First-principles data

gas-phase reaction SiMe3(NHEt) → SiHMe3 + HN=CHMe / PBE0-D3(BJ) (remark: not checked against measurements) / reaction enthalpy at 298 K: 151.9 kJ/mol / reaction entropy at 298 K and 1 bar: 156 J/(mol K)
the gas-phase reaction SiMe3(NHSiMe3) + H2O → SiMe3(OH) + SiMe3(NH2) / ωB97M-V//PBE0-D3(BJ) (remark: not checked against measurements) / reaction enthalpy at 298 K: -29.4 kJ/mol / Gibbs energy of reaction at 298 K and 1 bar: -40 kJ/mol / Gibbs energy of reaction at 500 K and 1 bar: -50 kJ/mol / Gibbs energy of reaction at 700 K and 1 bar: -60 kJ/mol